First-principles data

HISS gives an As vacancy with added NH near the interface of Al2O3 on As-terminated In0.5Ga0.5As(001) (interface 1 (Al2O3 on the upper As-terminated In0.5Ga0.5As(001) face), 1.1 Å into the In0.5Ga0.5As) (remark: one site in one model; shallow levels aren't counted) a stable charge across the gap of In0.5Ga0.5As of 1 e.